Task: estimate the HISS result for CuZn2GaTe4 (I-42m).
Answer: theoretical Eg (HISS) 2.06 eV and theoretical smallest vertical gap relative to the band gap Eg, both from HISS 0.08 eV

Task: estimate the HISS result for CuGa2AsS2 (I-4m2).
Answer: theoretical Eg (HISS) 1.62 eV and theoretical smallest vertical gap relative to the band gap Eg, both from HISS 0.00 eV

Q: What does HISS give for CaMg2As2 (P-3m1)?
A: The theoretical Eg (HISS) is 2.21 eV and the theoretical smallest vertical gap relative to the band gap Eg, both from HISS is 0.63 eV.